Compound & Space group & System & Theory & Remark & Result \\
\hline
ZrTaNb2N4 & R-3m & - & DFT (PBE) & - & near-Fermi-level density of states (DOS, window half-width ≈ 0.2 eV) 0.393 states/eV per atom \\
orthorhombic YHfCoNi intermetallic & Pmc2$_{1}$ & [100] axis strained uniaxially by +0.8% & DFT (PBEsol) & - & near-Fermi-level density of states (DOS, window half-width ≈ 0.2 eV) 0.731 states/eV per atom; elastic strain energy 0.153 meV/atom; uniaxial normal stress (compression negative) 0.462 GPa \\
hexagonal magnesium titanium nitride (MgTiN$_{2}$) & P6$_{3}$/mmc & - & revPBE & doubtful & near-Fermi-level density of states (DOS, window half-width ≈ 0.2 eV) 0.091 states/eV per atom \\
gamma-molybdenum monocarbide & P$\bar{6}$m2 & P = 12 GPa & MS2 & - & near-Fermi-level density of states (DOS, window half-width ≈ 0.2 eV) 0.193 states/eV per atom; mean Fermi speed 5.827 10⁵ m/s; ħω_p (directional average) 4.219 eV; ab-plane unscreened plasma frequency 4.365 eV; c-axis Drude plasma frequency 3.911 eV; ⟨ρλ⟩ (orientational average) 16.96 10⁻¹⁶ Ω m² \\
tetragonal chromium iron carbide (Cr$_{2}$Fe$_{2}$C) & P4/mmm & [001] axis strained by +2%, remaining dimensions unchanged & DFT (PBE) & doubtful: the average over energy may be far from the value at the Fermi level itself, and can even change the other way & near-Fermi-level density of states (DOS, window half-width ≈ 0.2 eV) 0.912 states/eV per atom \\
rhombohedral Al$_{4}$NPSb$_{2}$ & R3m & P = 1 GPa & DFT (PBE) & - & near-Fermi-level density of states (DOS, window half-width ≈ 0.2 eV) 0.136 states/eV per atom \\
Ti2RhGa & Pmmm & - & r2SCAN meta-GGA & - & near-Fermi-level density of states (DOS, window half-width ≈ 0.2 eV) 0.915 states/eV per atom; mean Fermi speed 3.036 10⁵ m/s \\
hexagonal Fe$_{5}$Ni intermetallic & P$\bar{6}$m2 & - & r2SCAN meta-GGA & not the ground state & near-Fermi-level density of states (DOS, window half-width ≈ 0.2 eV) 0.992 states/eV per atom; spin polarization ratio near the Fermi energy -74.31 %; largest on-site spin moment 2.668 μB \\
tetragonal chromium monoboride & - & applied [110]–[001] shear of +4.5% & DFT (PBEsol) & - & near-Fermi-level density of states (DOS, window half-width ≈ 0.2 eV) 0.536 states/eV per atom; elastic strain energy 12.46 meV/atom; shear stress σ$_{s}$ 10.89 GPa \\
Co2NiCu2Al5 & P4mm & - & DFT-LDA & - & near-Fermi-level density of states (DOS, window half-width ≈ 0.2 eV) 0.428 states/eV per atom; largest on-site spin moment 0.242 μB \\
rhombohedral AsGaInN & R3m & - & r2SCAN meta-GGA & doubtful & near-Fermi-level density of states (DOS, window half-width ≈ 0.2 eV) 0.261 states/eV per atom; mean Fermi speed 3.622 10⁵ m/s \\
trigonal CGe$_{3}$ & P3m1 & - & rSCAN & - & near-Fermi-level density of states (DOS, window half-width ≈ 0.2 eV) 0.079 states/eV per atom \\
hexagonal ClCs$_{2}$PTi & P$\bar{6}$m2 & - & DFT-LDA & - & near-Fermi-level density of states (DOS, window half-width ≈ 0.2 eV) 0.607 states/eV per atom; spin polarization ratio near the Fermi energy 72.21 %; largest on-site spin moment 1.040 μB \\
orthorhombic vanadium manganese aluminum boride (VMnAl$_{2}$B$_{2}$) & Amm2 & +2% (001) biaxial strain, out-of-plane dimension fixed & DFT (PBEsol) & - & near-Fermi-level density of states (DOS, window half-width ≈ 0.2 eV) 0.400 states/eV per atom; spin polarization ratio near the Fermi energy 18.05 %; largest on-site spin moment 1.130 μB; half-trace of the in-plane stress tensor (compression negative) 7.678 GPa \\
hexagonal GeSi & P6$_{3}$/mmc & - & r2SCAN meta-GGA & doubtful & near-Fermi-level density of states (DOS, window half-width ≈ 0.2 eV) 0.315 states/eV per atom \\
monoclinic silver indium tin antimonide (Ag$_{3}$In$_{3}$SnSb) & Pm & -2.4% (010) biaxial strain & DFT-LDA & - & near-Fermi-level density of states (DOS, window half-width ≈ 0.2 eV) 0.339 states/eV per atom; elastic strain energy 4.732 meV/atom; half-trace of the in-plane stress tensor (compression negative) -1.599 GPa \\